DFT results

1. F1 La1 O3 Se1 (P$\bar{1}$), uniaxially strained by -4.5% along [001], zero transverse strain: M08-SO calculated energy band gap 8.26 eV
2. Al1 Cu1 Nb4 (I422): DFT-HSE06 density of states within about 0.4 eV of the Fermi energy 0.664 states/eV per atom, highest Gamma-point phonon wavenumber of the calculated cell 406.7 1/cm
3. As1 P2 Ta3 (P$\bar{6}$m2): DFT-PBEsol (remark: without LO-TO splitting) maximum zone-center phonon frequency (no LO-TO splitting) 401 1/cm
4. Cs2 I4 Se1 (I4/mmm), +1.2% isotropic strain within the (001) plane: DFT-PBEsol (remark: without LO-TO splitting) maximum zone-center phonon frequency (no LO-TO splitting) 151 1/cm
5. Cu1 Fr5 O2 Se1 (P4/mmm), with the lattice vectors of Fr$_5$CuO$_2$Po: DFT-r2SCAN (remark: without LO-TO splitting) maximum zone-center phonon frequency (no LO-TO splitting) 592 1/cm
6. Ga2 O11 Si4 (P$\bar{1}$): r2SCAN+D3(BJ) D$_{calc}$ 3.121 g/cm³, mean nearest-neighbour distance 1.640 Å, a 5.263 Å, lattice parameter b 5.269 Å, c-axis lattice parameter 9.478 Å, average of the 5 shortest interatomic distances from the Ga site 1.892 Å
7. Be1 Mg1 Se2 (I$\bar{4}$2d): DFT-r2SCAN (remark: without LO-TO splitting) maximum zone-center phonon frequency (no LO-TO splitting) 498 1/cm
8. ordered Sn$_{0.5}$Ge$_{0.5}$ (P$\bar{6}$m2): MS0 density of states within about 0.2 eV of the Fermi energy 0.032 states/eV per atom
9. Al1 In2 Sc1 (I$\bar{4}$m2): SevenNet-0 (machine-learned potential) bulk elastic modulus 68 GPa
10. Ge1 Mg2 Si1 Sr2 (Pmc2$_1$): DFT-HSE06 hole effective mass (harmonic mean over directions) 0.241 m_e, mixing enthalpy with respect to Pnma SrMgSi and Pnma SrMgGe 0.197 meV atom⁻¹
11. As4 Ba1 Mg2 Sr3 (Cm), +0.75% strain applied along the [001] axis: DFT-PBEsol (remark: doubtful) static k value 16.2
12. ordered PbS$_{0.25}$Te$_{0.75}$ (C2/m), uniaxially strained by +1.5% along [010], zero transverse strain: DFT-r2SCAN (remark: doubtful) average high-frequency dielectric constant 19.95, static refractive index n(0) averaged over directions 4.466